- anhydrite (anhydrous calcium sulfate) (space group Cmcm), (100)-plane biaxial strain: +1%: DFT-PBEsol static ε$_r$ 7.4; vs measured: unstrained CaSO4 (Cmcm): static permittivity = 5.6